First-principles data

With r²SCAN+rVV10, we obtain for trigonal Rb2PtH3I3 (space group #157) an energy of formation of -0.78 eV per atom.
With r2SCAN, we obtain for BeAl2S4 (space group I-4) an energy of formation of -1.24 eV per atom.
With r²SCAN+rVV10, we obtain for RbAsS2 (space group C2/c) an energy of formation of -0.74 eV per atom.
With r2SCAN, we obtain for rhombohedral Sn3SF4 (space group #146) an energy of formation of -1.80 eV per atom.
With r2SCAN, we obtain for cubic Na3AgCl4 (space group #221) an energy of formation of -1.73 eV per atom.
With r2SCAN, we obtain for Hg3Ge3Si5O17 (space group C2) an energy of formation of -2.21 eV per atom.
Calculations on tetragonal K4AgCl5 (space group #79) with r²SCAN+rVV10 yield an energy of formation of -1.94 eV per atom.
Calculations on tetragonal HoAgSb2 (space group #129) with PBEsol yield an energy of formation of -0.65 eV per atom.
Calculations on Sc2MoC2N (space group P-3m1) with r2SCAN yield an energy of formation of -1.02 eV per atom.
With r2SCAN, we obtain for hexagonal AlB4O6N (space group #186) an energy of formation of -2.56 eV per atom.
With PBE, we obtain for tetragonal LiBaAuBiP (space group #129) an energy of formation of -0.71 eV per atom.
Calculations on tetragonal YPd7As2 (space group #139) with r2SCAN yield an energy of formation of -0.60 eV per atom.
Calculations on rhombohedral NaCdTa2S4 (space group #166) with r2SCAN yield an energy of formation of -1.15 eV per atom.
With r2SCAN, we obtain for trigonal SrInPbH (space group #156) an energy of formation of -0.43 eV per atom.
Calculations on monoclinic Na2Ge3P3 (space group #12) with r2SCAN yield an energy of formation of -0.32 eV per atom.
With r2SCAN, we obtain for Sm2Bi2Si3O12 (space group I213) an energy of formation of -2.83 eV per atom.
With r²SCAN+rVV10, we obtain for orthorhombic BaAsO2I (space group #40) an energy of formation of -2.02 eV per atom.
Calculations on rock salt SrTe (space group #225) with r2SCAN yield an energy of formation of -2.04 eV per atom.
With r²SCAN+rVV10, we obtain for trigonal Li2Ge3SiTe5 (space group #156) an energy of formation of -0.23 eV per atom.
Calculations on cubic NbMo3 (space group #225) with r2SCAN yield an energy of formation of -0.09 eV per atom.
With r²SCAN+rVV10, we obtain for orthorhombic CsCu5S3 (space group #51) an energy of formation of -0.48 eV per atom.
With r²SCAN+rVV10, we obtain for orthorhombic CsI2Br (space group #36) an energy of formation of -0.99 eV per atom.
Calculations on rhombohedral SrSn2P2 (space group #166) with vdW-DF3-opt2 yield an energy of formation of -0.59 eV per atom.
With r2SCAN, we obtain for tetragonal LiCoAs (space group #129) an energy of formation of -0.47 eV per atom.
With r2SCAN, we obtain for monoclinic KI3Br2 (space group #11) an energy of formation of -0.69 eV per atom.
Calculations on rhombohedral Bi2Te2S (space group #166) with HSE06+D3 yield an energy of formation of -0.32 eV per atom.
Calculations on hexagonal Zr6NiBi2 (space group #189) with r2SCAN yield an energy of formation of -0.44 eV per atom.
With HSE06+D3, we obtain for Ca(OH)2 (space group P-3m1) an energy of formation of -2.01 eV per atom. Experimentally, Ca(OH)2 (P-3m1) has a formation enthalpy of -986.09 kJ/mol, or -2.044 eV/atom (single crystal, 298.15 K, solution calorimetry).
Calculations on Rb3Ag3As2 (space group R-3m) with r²SCAN+rVV10 yield an energy of formation of -0.42 eV per atom.
Calculations on tetragonal LaGeB (space group #109) with r2SCAN yield an energy of formation of -0.44 eV per atom.
Calculations on cubic AlP2 (space group #205) with r2SCAN yield an energy of formation of -0.26 eV per atom.
Calculations on trigonal K2HfSe3 (space group #162) with r²SCAN+rVV10 yield an energy of formation of -1.54 eV per atom.